First-principles data

compound; case; functional; remark; O 1s chemical shift in binding energy, referenced to the average of all O sites in the defect-free film [eV]
InGaZnO4 (amorphous, low density, 5.24 g/cm³); "O atom (neighbours Zn at 1.81 Å (which has 3 O), Ga at 1.83 Å (4 O), In at 2.10 Å (4 O); 3.99 Å from the defect) at an O vacancy holding one H (charge +1; as H on metal; the missing O was bonded to 2 In and 1 Ga; nearest metals In at 2.0 Å, Ga at 2.0 Å, In at 2.1 Å, Ga at 3.0 Å and In at 3.5 Å)"; r2SCAN ΔSCF; "not checked against measurements; a learned potential made the glass; without the cell's charged background, about 0.2 eV higher per unit of positive charge"; 0.78